First-principles data

Q: What does DFT (PBEsol) give for MnAl (space group P4/mmm) ([001] axis strained uniaxially by -1.5%)?
A: The cell volume per atom is 12.7 Å³ per atom.